First-principles data

Compound & Space group & Case & Functional & Result \\
\hline
Cd3SSe2 & P3m1 & - & PBEsol & lowest optical phonon at the zone centre (negative if imaginary) 21.97 cm⁻¹; mean lattice thermal conductivity at 300 K 5.874 W/(m K); lattice thermal conductivity across the c axis at 300 K 6.365 W/(m K); mean lattice thermal conductivity at 300 K with a single isotope of each element 6.007 W/(m K) \\
intermetallic RuCoNiAl3 & No. 99 & (110) in-plane biaxial strain of +2%, no out-of-plane cell relaxation & r2SCAN & lowest optical phonon at the zone centre (negative if imaginary) 129.3 cm⁻¹ \\
In2AlGaAs2Sb2 & No. 6 & same cell size and shape as In2AlGaP2Sb2 & r2SCAN & lowest optical phonon at the zone centre (negative if imaginary) 40.04 cm⁻¹ \\
In6P3AsSb2 & No. 156 & - & r2SCAN & lowest optical phonon at the zone centre (negative if imaginary) 26.26 cm⁻¹ \\
fct FePt & - & same cell size and shape as RuPt & vdW-DF-cx & lowest optical phonon at the zone centre (negative if imaginary) 120.7 cm⁻¹ \\
intermetallic Ag3Pt5 & No. 38 & same cell size and shape as Ag3Au5 & r2SCAN & lowest optical phonon at the zone centre (negative if imaginary) 28.67 cm⁻¹ \\
vanadium copper sulfide (V2CuS4) & No. 44 & at 5 GPa & MACE-MPA-0 (machine-learned potential) & lowest optical phonon at the zone centre (negative if imaginary) 47.23 cm⁻¹ \\
ScRhPdCd & F-43m & - & LDA & lowest optical phonon at the zone centre (negative if imaginary) 142.0 cm⁻¹ \\
Li2ZnI4 & Cmmm & - & r2SCAN & lowest optical phonon at the zone centre (negative if imaginary) 32.90 cm⁻¹; mean electronic relative permittivity 4.289; long-wavelength refractive index (mean over directions) 2.071 \\
SrGa2S2Se2 & No. 66 & - & HSE12 & lowest optical phonon at the zone centre (negative if imaginary) 52.64 cm⁻¹ \\
V2SiMoC4 & No. 156 & -1% (0001) biaxial strain & r2SCAN & lowest optical phonon at the zone centre (negative if imaginary) 79.14 cm⁻¹ \\
manganese arsenide (Mn5As) & No. 65 & - & MACE-MPA-0 (machine-learned potential) & lowest optical phonon at the zone centre (negative if imaginary) 95.58 cm⁻¹ \\
barium tin telluride (BaSnTe2) & No. 166 & - & PBEsol & lowest optical phonon at the zone centre (negative if imaginary) 54.81 cm⁻¹ \\
InGa3PSb2As & No. 25 & -2% [001] uniaxial strain & SevenNet-l3i5 (machine-learned potential) & lowest optical phonon at the zone centre (negative if imaginary) 56.38 cm⁻¹ \\
zirconium niobium nitride (Zr5NbN6) & No. 187 & - & SevenNet-l3i5 (machine-learned potential) & lowest optical phonon at the zone centre (negative if imaginary) 76.45 cm⁻¹ \\
potassium barium antimonide (KBaSb) & No. 216 & - & PET-OMat-S (machine-learned potential) & lowest optical phonon at the zone centre (negative if imaginary) 89.23 cm⁻¹ \\